DFT results

clean W(110) surface, bis(cyclopentadienyl)dihydridomolybdenum adsorbed on a full inhibitor layer of acetylacetone (enol) (bound by Hacac → C5H7O2* + ½ H2; 2.7 per nm²), less one molecule per cell,, surface cell area 1.48 nm² | r2SCAN+rVV10 | shortest carbon–tungsten distance, from the molecule to the surface 2.17 Å | shortest molybdenum–tungsten distance, from the molecule to the surface 2.72 Å | vertical distance of the precursor's Mo above the undisturbed layer's highest heavy atom -1.0 Å | total Bader charge of the adsorbed molecule -1.54 e